Compound; Symmetry; System; Functional; Remark; Result
H-terminated Si(110) (apart from the reaction site); -; "band of the bend of SiH bonded to Si (mixed with the bend of SiH bonded to three Si; one mode per cell) at the reacting site after the step SiH2CH3* → SiH* + CH4(g) (at two bonded surface atoms (Si-SiH2CH3 and Si-H)), simulation cell of 1.3 nm²"; r2SCAN+rVV10; the product may have lower forms; relative contribution of the named vibration to the band 56 %
zinc-blende SiGe; F-43m; vacancy of Si, an ordered alloy, charge -1, spin 3/2, about Td symmetry, nucleus: Ge with 3 Si at 2.42 Å, with the most spin, mean of 4 alike; DD-PBE0 on HSE06 geometries; the isotropic part lacks core polarization; "a_iso(⁷³Ge) -66.3 MHz; ⁷³Ge axial hyperfine parameter b (defined by A∥ = a + 2b) -4.54 MHz"
Cu_6/(2×1)-O/W(110) (θ_O = 0.5 ML, O at 3-fold hollow sites); -; non-reacted adsorption configuration; GGA-PBEsol; "the same calculation in r2SCAN+rVV10 missed its lab check; a larger cell may hold a lower, longer shape; rests on an intact structure that is metastable against reacting with the surface"; energy of the heaped or upright form less the flat-lying form -0.04 eV
a-TiO2 with an OH site density of 4.1 sites/nm²; -; reaction Ru(dmbd)(CO)3 → Ru(dmbd)(CO)2* + CO (Ru(dmbd)(CO)3 = tricarbonyl(2,3-dimethylbutadiene)ruthenium), 1.46 nm² supercell, gas pressure 10 Pa; transition-state theory on optB88-vdW//r2SCAN+rVV10; "not checked against measurements; one patch of a glass that a learned potential made; with estimated vibrations"; "Ea for desorption of the gaseous product (Arrhenius, 250 °C) 0.29 eV; log10 of the desorption rate constant of the gaseous product in s⁻¹ at 250 °C 10.6"
beta-silicon nitride; -; Al-vacancy pair (Al_Si–V_N), charge -1, spin 1/2, on the N site with 3 Si at a mean 1.73 Å, about Cs symmetry, nucleus: N with 3 Si at 1.73 to 1.76 Å, 3.6 Å from the atom with the most spin, mean of 2 alike; HSE; -; "smallest-magnitude principal value of the ¹⁴N hyperfine tensor 7.85 MHz; principal component of A(¹⁴N) with the second-largest magnitude 7.99 MHz; ¹⁴N HFC tensor principal value of greatest magnitude 10.3 MHz; core-polarization correction to the ¹⁴N Fermi-contact hyperfine coupling -0.45 MHz"
reaction 11/3 WSi2(s) + W(C6H6)2(g) → 22/3 SiC(s) + 14/3 WC(s) + 6 H2(g); -; -; rev-vdW-DF2; this method missed its lab check, putting depositions too far uphill; "reaction energy without zero-point or thermal corrections -5.95 eV; Gibbs reaction energy at 200 °C, all gases at 1 bar each -9.61 eV; Gibbs reaction energy at 300 °C, all gases at 1 bar each -10.09 eV; Gibbs reaction energy at 400 °C, all gases at 1 bar each -10.57 eV"
gas-phase reaction Zr(vinyl)Cl3 → ZrHCl3 + C2H2; -; -; PBE0-D3(BJ); -; "size of the imaginary frequency along the reaction coordinate at the transition state 54 1/cm; d(C-H) of the breaking bond in the transition state 2.147 angstrom; d(Zr-C) of the breaking bond in the transition state 2.589 angstrom; Zr···H separation in the TS structure for the nascent bond 1.835 angstrom"
IGZO; P2/m; Si-vacancy pair (Si_Ga–V_Zn), Ga and Zn ordered in rows, charge 0, spin 1/2, about C1 symmetry, nucleus: O with 2 Ga at 1.87 to 2.18 Å and 2 Zn at 2.01 to 2.03 Å, 2.54 Å from the atom with the most spin; HSE; this charge is never the stable one; "smallest-magnitude principal value of the ¹⁷O hyperfine tensor 0.68 MHz; intermediate-magnitude principal value of the ¹⁷O hyperfine tensor 0.90 MHz; oxygen-17 hyperfine interaction tensor eigenvalue farthest from zero -39.5 MHz; core correction A1c to the ¹⁷O Fermi-contact hyperfine coupling 11.1 MHz"
Si–O bond scission by HF in water for the SiH(OH)2–OSiH3 cluster model of hydrogen silsesquioxane (HSQ); -; 1 M etchant, 3 more waters treated explicitly, associative channel; PBE0-D3(BJ)/SMD//B3LYP-D4; "this method missed its lab check; the change with temperature is unreliable"; base-10 logarithm of the per-bond Eyring rate in s⁻¹ at 80 °C and an etchant concentration of 1 mol L⁻¹ 3.1
a single Rh adatom at a B step (with a triangular microfacet), with In in every second site of its edge, of Rh(111); -; -; r2SCAN+rVV10; "this method missed its lab check on barriers; the adatom is metastable, as it's lower once it enters or rearranges the surface; the slab's magnetism may be an artefact; the added element's arrangement is assumed"; "Ed on the upper terrace (hop mechanism) 0.199 eV; step-edge diffusion barrier (hopping along the step's foot) 0.705 eV; descent saddle-point energy for the hop mechanism, relative to the upper-edge adsorption site 0.925 eV; Ehrlich-Schwoebel (ES) barrier, hopping mechanism, as descent saddle minus terrace saddle 0.819 eV; Eex for descent of the step (from the upper edge) 0.230 eV; step-edge (Ehrlich–Schwoebel) barrier for interlayer exchange, descent saddle minus terrace saddle 0.124 eV"
platinum; Fm-3m; Ge on Pt's site at the intrinsic stacking fault on (111); PBEsol on r2SCAN geometries; "not checked against measurements; a lower structure may be missing; may be too low, as whole planes slid"; ΔE_seg (site adjacent to the fault plane, nearest position, negative = segregation favored) -0.484 eV
aluminum nitride; -; substitutional Mo on the Al site, isotropic average, +1 charge state, 2 unpaired spins, electron-phonon scattering not included; PBEsol (partly with r2SCAN force constants) + T-matrix and Boltzmann transport; "the same calculation in r2SCAN missed its lab check on dopants that give free carriers; the defect's scattering is probably a little low; leaves out scattering by the defect's spin or reorientation"; "phononic thermal conductivity at 300 K with 1 × 10¹⁷ defects per cubic centimeter 311 W m⁻¹ K⁻¹; lattice thermal conductivity (LTC) with 1 × 10^18 defects/cm^3 at T = 300 K 299 W m⁻¹ K⁻¹; lattice thermal conductivity at 300 K for a defect concentration of 1 × 10¹⁹ cm⁻³ 240 W m⁻¹ K⁻¹; lattice thermal conductivity at 300 K for a defect concentration of 1 × 10²⁰ cm⁻³ 121 W m⁻¹ K⁻¹; lattice thermal conductivity at 300 K for a defect concentration of 1 × 10²¹ cm⁻³ 37.1 W m⁻¹ K⁻¹"
first intermediate in the aqueous cleavage of the Si-O bond of Si(OH)3-OGe(OH)3 (a cluster model of SiGe's oxide) by HF with H3O⁺; -; "3 further explicit waters, etchant at 1 mol/L, its parts already together, associative path; at this point: adduct"; B3LYP-D4/C-PCM; -; "Si–O(leaving group) distance 1.804 angstrom; internuclear separation R(Si–F) of the new bond 1.717 angstrom; angle between the newly formed bond and the leaving-group bond 179 deg"
baddeleyite-type hafnium oxide; -; H-H pair (H_i–H_i), net magnetization 1 μB (q = -1), 0 μB (q = -2), metastable geometry for q = -2; HSE; "one charge is never the lowest (negative U); the pair isn't bound at some charges; one vibration describes it poorly; such barriers missed their lab check, and real ones can be far lower"; "classical electron-capture energy barrier from the crossing of the configuration-coordinate curves, initial charge -1 0.06 eV; electron capture barrier from Marcus theory (initial charge state -1) 0.02 eV"
the gas-phase reaction WOBr2 → WOBr + Br; -; -; a collision-limit estimate on r2SCAN-D4//PBE0-D3(BJ) with Lindemann falloff; "not checked against measurements; a ground state's spin is unsure"; log10 of the upper limit to the rate constant in s⁻¹ at 300 °C in 100 Pa of N2 -22.4
[VO(O2)2(OH)]²⁻(aq); -; "roughly pentagonal pyramidal, singlet, ligand bound by 4 O; ligand, in any protonation state: peroxide"; ωB97M-V/SMD//B3LYP-D4 with no outer waters; -; "IAO charge on V 1.36 e; average IAO charge per O2 ligand -1.04 e; oxo ligand charge (IAO) -0.68 e; intrinsic atomic orbital (IAO) charge of the hydroxo ligand -0.60 e; charge of the most positive hydrogen atom in the intrinsic atomic orbital basis 0.371 e"